DFT results

Cs2PdPt2Se4 (Fmmm) by MACE-MPA-0 (machine-learned potential) → incompressibility 18 GPa
AgZnInSeS2 (P1) by PBEsol (remark: doubtful: it relaxed to a cell whose proportions differ from the given one's by over 8%) → incompressibility 63 GPa
La2OTe2 (Ibam) by MACE-MPA-0 (machine-learned potential) → incompressibility 56 GPa
TiVNi2Si4 (P4/mmm) by HSE06 → incompressibility 176 GPa
GeSi5 (P2/m) by PBEsol → incompressibility 90 GPa
Mg2PbSiAs4 (I-4) by SevenNet-l3i5 (machine-learned potential) → incompressibility 50 GPa
SrCd2O3 (Immm) by MACE-MPA-0 (machine-learned potential) → incompressibility 88 GPa
Sn2Pb3Si3 (Cmm2) by r²SCAN → incompressibility 47 GPa
InAlN2 (Pmm2) by PET-OMAD-S (machine-learned potential) → incompressibility 162 GPa
MgCd3ZnTe5 (R3m) by PBEsol → incompressibility 41 GPa
Nb2CoNi3Si4 (C222) by PBEsol → incompressibility 211 GPa
HfAgCu4 (F-43m) by HSE06 → incompressibility 137 GPa